First-principles data

Compound, Case, Functional, Average N–C distance over 3 neighbors for the second of the defect's two N atoms [Å], Mean N–C distance (one N of the defect pair to 3 C neighbours) [Å]
cubic diamond (carbon), "N–N complex (N_C–N_C), q = 0, point group D3d", PBEsol at r2SCAN's lattice, 1.444, 1.444